We ran r2SCAN+rVV10 on H2O2 adsorbed on H-terminated Si(110), with one H on each top Si atom (molecular adsorption, coverage 0.80 nm⁻²) (remark: at best metastable, as a reacted form is lower in r2SCAN+rVV10) and found that its shortest nonbonded distance from adsorbate H to surface H is 1.96 Å, its largest change in O-H bond length on adsorption is 0.004 Å and its largest change in O-O bond length on adsorption is -0.002 Å.

We ran r2SCAN+rVV10 on SiH3(NMe2) adsorbed on Ge(110), with one H on each top Ge atom (molecular adsorption, coverage 0.74 nm⁻²) and found that its shortest nonbonded distance from adsorbate H to surface H is 2.29 Å, its largest change in Si-H bond length on adsorption is 0.013 Å and its largest change in Si-N bond length on adsorption is 0.010 Å.